Calculated properties

compound & space group & system & method & remark & result \\
\hline
Rh atom inserted into amorphous Ga$_2$O$_3$ & - & charge state +3, averaged over the lowest-energy site in each cell & r²SCAN & a learned potential made the glass & q$_{Bader}$(Rh) 1.28 e; net spin magnetization 1 μB \\
Rh atom inserted into amorphous Y$_2$Si$_2$O$_7$ & - & charge state +3, averaged over the lowest-energy site in each cell & r²SCAN & a learned potential made the glass & q$_{Bader}$(Rh) 1.32 e; net spin magnetization 0.0 μB \\
TaB2 & P6/mmm & Rh migration by the vacancy mechanism, on Ta's site, paired with a vacancy of Ta & r²SCAN & - & rhodium Bader net charge in the minimum-energy state -0.17 e; magnetic moment of Rh in the lowest-energy state 0 μB; ΔV$_{rel}$ (ground state) -2.1 Å^3; shortest Rh-B distance in the lowest-energy state 2.11 Å; shortest Rh-Ta distance in the lowest-energy state 2.68 Å \\
niobium nitride NbN & P$\bar{6}$m2 & Rh diffusion by exchange with a vacancy, substitutional on the N site, paired with V_N & r²SCAN & - & rhodium Bader net charge in the minimum-energy state -1.39 e; magnetic moment of Rh in the lowest-energy state 0 μB; ΔV$_{rel}$ (ground state) 15.2 Å^3; shortest Rh-N distance in the lowest-energy state 2.25 Å; shortest Rh-Nb distance in the lowest-energy state 2.27 Å \\
an extra Rh atom in amorphous SnO2 & - & charge +3, mean over cells & r²SCAN & a learned potential made the glass; charge or spin leaves the guest in some cells & Bader charge on the rhodium (Rh) atom before migration 1.48 e; net magnetic moment (spin) before the hop 1 μB; nearest-neighbor distance of Rh in the initial state of migration 1.93 Å; distortion energy of the amorphous matrix in the initial state of migration 4.53 eV \\